Computed values

r2SCAN gives a Si substitutional on Sc (next to 1 Sb, 1 Sc and 7 Te) in Sc2Sb2SeTe5 (Cm) (1 in 6) (remark: doubtful: it includes the strain energy of another functional's geometry) a ΔE_sub of 2.55 eV. LDA predicts that a sheet of In4Te2SeS (Pm) (2 layers) has a me* of 0.16 m_0. vdW-DF-cx gives a (100)-oriented KMgSb surface (P4/nmm) (19.4 Å film) a computed minimum direct band gap of 1.126 eV. PBEsol predicts that a neutral Li-on-Zr antisite in Li2ZrRh4Bi (R-3m) (32-atom cell) has a density of states within about 0.4 eV of the Fermi energy of 0.408 states/eV per atom. PBEsol predicts that a (110)-oriented L10 PtFe surface (7.6 Å film) has a mean nearest-neighbour (NN) spacing of 2.619 Å, a height difference between the highest and lowest nuclei in the film of 5.652 Å and a minimum interatomic distance of 2.618 Å. LDA predicts that the (100) surface of Ga3As2P (I-4m2) (6.0 Å film) has a computed minimum direct band gap of 0.737 eV. revPBE gives a (110)-oriented B3 magnesium oxide surface (21.2 Å film) a computed minimum direct band gap of 3.341 eV. Measurements on bulk MgO (Fm-3m) find a band gap of 7.7 eV (direct, optical). r2SCAN gives a Si substitutional on Al in RuCuAl2 (P4/mmm) (1 in 16) a density of states within about 0.4 eV of the Fermi energy of 0.366 states/eV per atom. r2SCAN gives an As substitutional on S in a sheet of copper tungsten sulfide (6.25% As) a M_tot per cell of 1 μB and a max. atomic spin moment ms of 0.240 μB. PBE+D3(BJ) predicts that HfZrSn3S5Se5 (P3m1) has a me* of 0.59 m_0. PBE gives Ga8P3As2Sb3 (Pm) a unit cell dimension a of 7.149 Å, a unit-cell parameter b of 8.233 Å and a c of 7.153 Å. HSE06 gives zinc blende titanium carbide (F-43m) a computed band-gap energy of 1.10 eV.